Calculated properties

Rb$_{4}$NaAgLi$_{2}$Te$_{4}$ (I$\bar{4}$2m) | Hartree-Fock (remark: doubtful: it includes the strain energy of another functional's geometry) | energy of mixing from Rb2NaLiTe2 and Rb2AgLiTe2 in the P-4m2 structure 0.789 meV/atom